Calculated properties

When the band of the bend of OH bonded to Si (mixed with the Si-O stretch of OH bonded to Si; motion of the slab's own bonds; the higher in wavenumber of 2 such; 2 modes per cell) at the reacting site before the step O-SiMe3* + AlMe3 → O-AlMe2* + SiMe4 (earlier: SiMe3(NMe2) binds at O-H and loses NMe2 as HNMe2) on α-cristobalite SiO₂(101) slab bearing 4.9 single silanols (≡Si-OH) per square nanometer of surface (1.6 nm² supercell) is calculated with r2SCAN+rVV10, the contribution of the assigned motion to the band is 45 %.
We ran r2SCAN+rVV10 on the band of the Hf-N stretch of NH2 bonded to Hf (one mode per cell) at the reacting site after the step N-Hf(NH2)(NMe2)2* + NH3 → N-Hf(NH2)2(NMe2)* + HNMe2 (earlier: Hf(NMe2)4 binds at N-H and loses NMe2 as HNMe2, then NH3 replaces the grafted group's NMe2 with NH2, releasing HNMe2) on (0001) surface of β-Si₃N₄ bearing 6.0 NH₂ and 6.0 NH per square nanometer (1.5 nm² supercell) (remark: the product may have lower forms; less sure, as it couples to atoms that were held) and found that its contribution of the assigned motion to the band is 67 %.
When the band of the Hf-O stretch of O bonded to three Hf (mixed with the antisymmetric Hf-O stretch of OH bonded to two Hf; antisymmetric Hf-O stretch of O bonded to three Hf; the higher in wavenumber of 2 such; one mode per cell) at the reacting site after the step O-H* + O-HfCl3* → (O)2HfCl2* + HCl (earlier: HfCl4 binds at O-H and loses Cl as HCl; one surface proton had also moved) on hydroxylated monoclinic HfO2(001), with 7.6 bridging OH per nm² (1.1 nm² cell) is calculated with r2SCAN+rVV10 (remark: the product may have lower forms; less sure, as it couples to atoms that were held), the contribution of the assigned motion to the band is 24 %.
We ran r2SCAN+rVV10 on the band of the bend of CH bonded to two C and two Mo (mixed with the C-C stretch of CH bonded to two C and Mo; the highest in wavenumber of 7 such; one mode per cell) at the reacting site before the step C5H5* + H* → CpH (earlier: CpH dissociates at a bond to H) on clean Mo(110) (1.1 nm² supercell) and found that its contribution of the assigned motion to the band is 66 %.